Formula & Symmetry & System & Functional & Remark & Overall reaction energy per atom removed [eV] \\
\hline
bulk ZrF$_{4}$ crystal & C2/c & etch reaction ZrF4(s) + 4 H2(g) → ZrH4(g) + 4 HF(g) & rev-vdW-DF2//r2SCAN+rVV10 & only r2SCAN+rVV10 has a lab check's verdict & 11.45 \\
amorphous AlF3 & - & reaction Al* + 3 F* + 2 H2(g) → Al vacancy + AlH2F(g) + 2 HF(g) at a top Al atom (originally bonded to 5 F), 1.39 nm² cell & rev-vdW-DF2//r2SCAN+rVV10 & r2SCAN+rVV10 missed its lab check on which materials etch; one site of one small amorphous model & 6.97 \\